Calculations on TiNb3Co4Ni2Al2 [Cm] with vdW-DF-cx (remark: doubtful: it includes the strain energy of another functional's geometry) yield a ΔHf of -0.30 eV/atom. With rVV10, we obtain for Ta2AgBr12 [P-1] a ΔHf of -1.07 eV/atom.